Computed values

Task: estimate the ωB97M-V/C-PCM//B3LYP-D4 result for aqueous Si-N bond scission in Si(NH2)3-NHSi(OH)3 (a cluster representing silicon nitride) by HF in the presence of H3O⁺ (3 further explicit waters, etchant at 1 mol/L, its parts already together, associative path) (remark: this method missed its lab check).
Answer: ΔG(INT4) vs. separated reactants (adduct, 25 °C) -175.0 kJ/mol, Gibbs energy at 25 °C of transition state 5 (2 hydrogen transfers) with respect to the infinitely separated reactants -82.0 kJ/mol, free-energy difference at 25 °C (fifth intermediate, an adduct, minus separated reactants) -135.4 kJ/mol, Gibbs energy of the sixth transition state relative to the separated reactants (2 H transfers, 25 °C) -119.8 kJ/mol, G(Int6, adduct) − G(separated reactants) at 25 °C -156.9 kJ/mol and Gibbs free energy of intermediate 7 (adduct) relative to the separated reactants at 25 °C -135.1 kJ/mol

Task: estimate the DFT (r2SCAN) result for an O atom (bonded to 1 In, 1 Ga and 1 Zn; 3.55 Å from the defect) at an O vacancy (charge 0; the missing O was bonded to 2 Ga and 1 Zn; nearest metals Ga at 1.5 Å, Ga at 1.6 Å, Zn at 1.9 Å, Zn at 3.1 Å and Ga at 3.7 Å) in a-InGaZnO4 at a low density of 5.24 g/cm³ (remark: not checked against measurements; a learned potential made the glass; with the core hole its sign may differ).
Answer: initial-state ΔBE(O 1s) vs. the O mean in the defect-free film 0.24 eV and change in the atom's initial-state O 1s binding energy on introducing the defect 0.21 eV

Task: estimate the ωB97X-D3(BJ) result for the abstraction reaction HfCl4 + SiH3 → HfCl3 + SiH3Cl in the gas phase.
Answer: Hirshfeld charge of Hf in the first product 0.57 e, Si-Cl bond length in the second product (bond formed by the reaction) 2.05 Å, MBO(Si–Cl) for the new bond in the second product 1.13 and Hirshfeld (stockholder) charge on the second product's Si atom 0.34 e

Q: What does optB88-vdW//r²SCAN+rVV10 give for SnCl4 adsorbed on a-SiO2 with an OH site density of 4.1 sites/nm² (1.45 nm² cell) (remark: not checked against measurements; one patch of a glass that a learned potential made; the slab has a lower form)?
A: The energy of molecular adsorption, with negative values meaning bound is -0.87 eV.

Task: estimate the harmonic transition-state theory on rev-vdW-DF2 result for Al(CH3)3_ads + MoO2Br2_ads → Al(CH3)3Br_ads + MoO2Br_ads over Mo(111) (remark: this method missed its lab check on barriers; close to its periodic image, so may depend on the cell's size; a much lower path may exist; only an estimate, as no saddle converged; further bonds break past the saddle).
Answer: 200 °C forward rate constant per site at unit coverages, log10(k/s⁻¹) -13.4, 300 °C forward rate constant per site at unit coverages, log10(k/s⁻¹) -8.8, 400 °C forward rate constant per site at unit coverages, log10(k/s⁻¹) -5.6 and log10 of the reverse rate coefficient in s⁻¹ per surface site at 300 °C, for unit coverages of the reacting species 3.0

Task: estimate the r²SCAN+rVV10 result for a Cl atom (bonded to Al, and to Cu of the surface; one of 2 alike) of intact adsorbed AlCl3 on bare (111)-oriented copper surface (coverage 1.14 per nm²).
Answer: Cl-Al bond distance 2.20 Å, Cl(adsorbate)-Cu(surface) bond distance 2.54 Å and height h above the top non-H atom of the adsorbate-free slab 2.6 Å

Task: estimate the harmonic transition-state theory on RPBE//rev-vdW-DF2 result for SiN* → N* + Si* on Al/Rh-terminated RhAl(110) (remark: only an estimate, as no saddle converged).
Answer: log10 k_fwd (s⁻¹) at 200 °C 0.0, log10 k_fwd (s⁻¹) at 300 °C 2.2, log10 k_fwd (s⁻¹) at 400 °C 3.8 and log10 of the reverse rate coefficient in s⁻¹ per surface site at 300 °C, for unit coverages of the reacting species 7.6

Q: What does ωB97M-V/SMD//B3LYP-D4 give for Si–Si bond rupture on H₂O attack in aqueous medium (silicon represented by the cluster SiH2F–SiH3) (3 further explicit waters, in pure water, associative path) (remark: this method missed its lab check)?
A: The electronic energy ΔE of the prereaction complex referenced to the free reactants is -26.0 kJ/mol, the ΔEel(separated reactants → TS1, Si–O formation + 2 H transfers) is 21.3 kJ/mol, the electronic energy of adduct IM1 with respect to the separated reactants is 19.3 kJ/mol, the electronic energy change from the isolated reactants to the second intermediate (bond cleaved, center bearing a new group) is 46.3 kJ/mol, the ΔE(TS3) vs. separated reactants (3 H transfers) is 48.8 kJ/mol and the product complex (PC) electronic energy relative to infinitely separated reactants is -126.8 kJ/mol.

Q: What does ωB97M-V//ωB97X-D3(BJ) give for the insertion MoOCl3(g) + SiH2(g) → MoO(SiH2Cl)Cl2(g) (remark: this method missed its lab check on transition metals' reaction enthalpies)?
A: The 298 K reaction enthalpy is -255.9 kJ/mol, the reaction free energy ΔG at 100 °C and 1 bar is -197.0 kJ/mol, the reaction free energy ΔG at 200 °C and 1 bar is -180.6 kJ/mol, the reaction free energy ΔG at 300 °C and 1 bar is -164.2 kJ/mol and the reaction free energy ΔG at 400 °C and 1 bar is -147.9 kJ/mol.

Task: estimate the r²SCAN-D4//ωB97X-D3(BJ) result for gas-phase negative ion formation via e⁻ + Sn(GeH3)Cl3 → Sn(GeH3)Cl2 + Cl⁻ (remark: not checked against measurements).
Answer: thermochemical threshold Eth(0 K) 0.04 eV

Task: estimate the LAK with a full core hole on r²SCAN geometries result for an O atom (of a hydroxyl; neighbours In at 2.21 Å (which has 6 O), In at 2.25 Å (5 O), In at 2.37 Å (6 O); H at 1.000 Å; 1.0 Å from the defect) at interstitial H (charge +1; as a hydroxyl; nearest metals Zn at 2.3 Å, In at 2.6 Å, In at 2.7 Å, In at 2.8 Å and In at 2.9 Å) in In-Ga-Zn oxide (amorphous, 5:1:3 metal atomic ratio) (1 eV broadening, energy scale calibrated to ZnO's measured peak) (remark: such values missed their lab check; a learned potential made the glass).
Answer: O K-edge XANES onset energy at σ = 0.25 Mb 532.92 eV, O K-edge absorption centroid position in the 528–548 eV window 539.58 eV, O K-edge XAS peak position (1st of 3 peaks) 534.1 eV, energy of the 2nd of 3 maxima in the oxygen K-edge X-ray absorption spectrum 536.9 eV and O K-edge absorption peak energy (3rd of 3 peaks) 539.6 eV

Task: estimate the r²SCAN-D4//ωB97X-D3(BJ) result for gaseous TaO2F (name: fluorodioxotantalum) (remark: not checked against measurements).
Answer: vertical ionization potential 10.60 eV, IE_ad 10.33 eV, EA (vertical) 2.59 eV, adiabatic electron affinity (AEA) 2.67 eV and first VDE of the corresponding monoanion 2.90 eV